Computed values

formula	system	method	remark	result
(101) surface of α-cristobalite SiO2 with 4.9 Q³ silanols per nm²	reaction O-Sn(iPr)(NMe2)2* + NH3 → O-Sn(iPr)(NH2)(NMe2)* + HNMe2 (co-reactant's ligand exchange; following O-H* + Sn(iPr)(NMe2)3 → O-Sn(iPr)(NMe2)2* + HNMe2; the grafted Sn is bonded to one O of the surface), 1.63 nm² cell	r²SCAN+rVV10	this method missed its lab check on barriers; a higher saddle may lie on the way; a lower path may exist; the saddle covers only part of the step	energy barrier relative to the adsorbed reactants 0.48 eV; TS energy relative to isolated reactants -0.19 eV; reverse activation barrier Ea,r with respect to the adsorbed products 0.12 eV; overall kinetic barrier (largest E_later − E_earlier over all pairs of states, counting desorption) 0.88 eV
β-Si3N4(0001) with 6.0 NH2 and 6.0 NH per nm²	reaction Ta-N-H* + TaCl5 → Ta-N-TaCl4* + HCl (next cycle's ligand exchange; following N-H* + TaCl5 → N-TaCl4* + HCl and then N-TaCl4* + NH3 → N-TaCl3(NH2)* + HCl and then N-TaCl3(NH2)* + NH3 → N-TaCl2(NH2)2* + HCl and then N-TaCl2(NH2)2* + NH3 → N-TaCl(NH2)3* + HCl and then N-TaCl(NH2)3* + NH3 → N-Ta(NH2)4* + HCl; the grafted Ta is bonded to one NH of the surface), 1.50 nm² cell	HSE06-D3(BJ)//r²SCAN+rVV10	r2SCAN+rVV10 missed its lab check on barriers; a lower path may exist; the saddle may be that of another motion	energy barrier relative to the adsorbed reactants 0.63 eV; TS energy relative to isolated reactants -1.57 eV; barrier for the reverse step from an intermediate 0.29 eV; overall kinetic barrier (largest E_later − E_earlier over all pairs of states, counting desorption) 1.03 eV
Ge(100)-(2×1), with one H on each dimer atom	etch step (*Ge)2(*GeH)GeBr + H2O(g) → (*Ge)2GeBr(OH) + *GeH2 (H2O breaking the Ge-Ge dimer bond), 1.28 nm² cell	r²SCAN+rVV10	this method missed its lab check on barriers	activation barrier relative to the adsorbed reactants 1.36 eV; TS energy relative to isolated reactants 1.05 eV; reverse barrier 1.08 eV; effective activation energy Ea,eff (greatest rise from any state to any later state) 1.36 eV